* MgGa2, (0001) thin film, t ≈ 10 Å, outermost Ga atoms replaced with Sn: TASK work function φ 4.42 eV
* LaNiGe [P4/nmm], (100) slab, 4.2-Å-thick slab: BLYP work function φ 1.95 eV
* SrTl3 [Pm-3m], (111) slab, 14.1-Å-thick slab: optB88-vdW work function φ 3.56 eV
* LaScPt2Zn [I-4m2], (100) slab, 8.1-Å-thick slab: HSEsol work function φ 3.42 eV